Computed values

According to HSE06 on r²SCAN geometries, a Zn atom (bonded to 4 O; 3.63 Å from the defect) at an O vacancy (charge +2; the missing O was bonded to 2 Ga and 1 Zn; nearest metals Zn at 2.8 Å, Ga at 3.0 Å, Ga at 3.1 Å, Ga at 3.1 Å and Zn at 3.1 Å) in amorphous InGaZnO4 with a low mass density of 5.24 g cm⁻³ (remark: such values missed their lab check; a learned potential made the glass; includes a lasting rearrangement of the glass) has a ⁶⁷Zn quadrupolar coupling constant C_Q of 24.4 MHz.

According to DFT (r2SCAN), substitutional Lu on the Al sublattice paired with a single Al vacancy in Al2Lu (Fd-3m) (remark: this method missed its lab check on diffusion in compounds) has a diffusion energy barrier of 1.31 eV and a sum of defect formation energy and migration barrier, stoichiometric crystal at 300 °C of 4.31 eV.

According to DFT (r2SCAN), an O atom (bonded to 3 In and 1 Zn; 3.58 Å from the defect) at an O vacancy holding one H (charge -1; as H on metal; the missing O was bonded to 3 In and 1 Zn; nearest metals Zn at 1.7 Å, In at 2.1 Å, In at 2.4 Å, In at 2.5 Å and In at 3.5 Å) in amorphous 3:1:2 indium-gallium-zinc oxide (remark: such values missed their lab check; a learned potential made the glass; it may ionize in a larger cell; metals trap two of the electrons, and in HSE06 such forms are almost never as stable as charge +1; the sign means little, as η is near 1) has a ¹⁷O quadrupole coupling constant (C_Q) of -1.19 MHz and an asymmetry parameter of the nuclear quadrupole interaction of 0.99.

According to r²SCAN+rVV10//rev-vdW-DF2, the reaction Al(CH3CH(CH2)CH3)3* + TiCpCl3* → Al(CH3CH(CH2)CH3)3Cl* + TiCpCl2* on Al-terminated Al3Ti(110) (remark: this method puts whole depositions too far uphill; may include the slab's own magnetism) has a reaction energy E_rxn, non-interacting separate adsorbates of -0.91 eV.